1. Ta₄NbRu₅ in P4/mmm, tetragonal: r2SCAN meta-GGA elastic constant (C11) 403 GPa, elastic constant (C12) 153 GPa, elastic constant (C13) 199 GPa, elastic constant (C33) 359 GPa, elastic constant (C44) 71.9 GPa, elastic constant (C66) 73.4 GPa
2. NiPt₆Zn₅ in Immm, orthorhombic: r2SCAN meta-GGA elastic constant (C11) 280 GPa, elastic constant (C12) 170 GPa, elastic constant (C13) 156 GPa, elastic constant (C22) 233 GPa, elastic constant (C23) 175 GPa, elastic constant (C33) 277 GPa
3. Zr₂Al₃Si₂ in C2/m, monoclinic: r2SCAN meta-GGA elastic constant (C11) 251 GPa, elastic constant (C12) 76.4 GPa, elastic constant (C13) 69.2 GPa, elastic constant (C22) 217 GPa, elastic constant (C23) 96.0 GPa, elastic constant (C33) 194 GPa
4. BaCa4Te5 in C2/m: r²SCAN+rVV10 elastic constant (C11) 64.6 GPa, elastic constant (C12) 30.1 GPa, elastic constant (C13) 23.0 GPa, elastic constant (C22) 69.4 GPa, elastic constant (C23) 17.3 GPa, elastic constant (C33) 75.9 GPa
5. C₂₄H₃₂Br₂N₄O₆ in P1̄, triclinic: r²SCAN+rVV10 elastic constant (C45) -1.3 GPa, elastic constant (C46) -1.9 GPa, elastic constant (C56) -5.2 GPa
6. TeO₂ (tellurium dioxide) in C2, monoclinic: r2SCAN meta-GGA elastic constant (C44) 11.4 GPa, elastic constant (C55) 33.4 GPa, elastic constant (C66) 11.0 GPa, elastic constant (C15) 8.4 GPa, elastic constant (C25) 2.6 GPa, elastic constant (C35) 16.5 GPa
7. Ba(OH)₂·3H₂O in Pnma, orthorhombic: r²SCAN+rVV10 elastic constant (C44) 17.0 GPa, elastic constant (C55) 19.2 GPa, elastic constant (C66) 22.6 GPa
8. LaY₂Sn₇ in Cmmm, orthorhombic: r2SCAN meta-GGA elastic constant (C44) 33.3 GPa, elastic constant (C55) 57.3 GPa, elastic constant (C66) 35.2 GPa
9. Zr₂CoPd in C2/m, monoclinic: r2SCAN meta-GGA elastic constant (C11) 240 GPa, elastic constant (C12) 91.5 GPa, elastic constant (C13) 107 GPa, elastic constant (C22) 187 GPa, elastic constant (C23) 103 GPa, elastic constant (C33) 230 GPa
10. BaV(AsO₄)₂ in C2/m, monoclinic: r²SCAN+U elastic constant (C46) -10.6 GPa
11. Ba₂Sr(BO₃)₂ in C2/m, monoclinic: r2SCAN meta-GGA elastic constant (C46) 6.6 GPa
12. C14H11O4Rb in C2/c: r²SCAN+rVV10 elastic constant (C46) -0.1 GPa